Calculated properties

Formula	Case	Functional	Remark	net growth per cycle (GPC) of Ir at 400 °C [atoms/nm²]
thermal ALD of Ir on Ir(100) from Ir(EtCp)(cod), then O2	doses: 10 Pa for 2 s then 100 Pa for 10 s, with 5 s purges, cod: 1,5-cyclooctadiene	a mean-field microkinetic model on rev-vdW-DF2 (worse than guessing on published processes)	this model missed its lab check; the model has no sink for the precursor's carbon, so any that stays limits growth; etching; that may be false, as this functional puts deposition too far uphill; the outcome rests on a by-product's vapour pressure, which is very unsure; etching may be this functional's error	-5.4